Computed values

When V₂SrO₅ (space group Pmmn) is calculated with r2SCAN+U with the gap of HSE06, with independent particles, the extinction coefficient k of the film at 365 nm is 0.05 and the refractive index n of the film at 365 nm is 2.19.